β-silicon nitride, C-H pair (C_{Si}–Hᵢ), charge 0, spin 1/2, about Cs symmetry, nucleus: N with 1 C at 1.47 Å and 2 Si at 1.77 to 1.80 Å, 1.47 Å from the atom with the most spin, mean of 2 alike by DD-PBE0 on HSE06 geometries (remark: this charge is never the stable one; the sign means little, as η is near 1) -> e²Qq/h (¹⁴N) -3.61 MHz
wurtzite aluminum nitride, aluminum–nitrogen divacancy (VAl–VN), charge +1, spin 1/2, about C1 symmetry, nucleus: N with 3 Al at 1.79 to 1.82 Å, 3.4 Å from the atom with the most spin by PBEsol on HSE06 geometries (remark: the sign means little, as η is near 1) -> e²Qq/h (¹⁴N) -0.42 MHz
sinoite (disilicon dinitride oxide), P-H pair (P_{Si}–Hᵢ), charge -1, spin 1/2, about C1 symmetry, nucleus: N with 2 Si at 1.64 to 1.65 Å, 2.76 Å from the atom with the most spin by r2SCAN on HSE06 geometries (remark: this charge is never the stable one) -> e²Qq/h (¹⁴N) 1.02 MHz, Voronoi spin population of the atom 0.067 electrons
wurtzite gallium nitride, Al-vacancy pair (AlGa–VGa), charge -2, spin 1/2, about C1 symmetry, nucleus: N with 4 Ga at 1.94 to 1.96 Å, 2.97 Å from the atom with the most spin by r2SCAN on HSE06 geometries -> e²Qq/h (¹⁴N) -0.05 MHz, Voronoi spin population of the atom 0.038 electrons
BN (F-43m), interstitial N, charge +1, spin 1, about D2d symmetry, nucleus: N with 4 B at 1.52 to 1.58 Å, 2.25 Å from the atom with the most spin, mean of 8 alike by DD-PBE0 on HSE06 geometries (remark: the sign means little, as η is near 1) -> e²Qq/h (¹⁴N) -0.52 MHz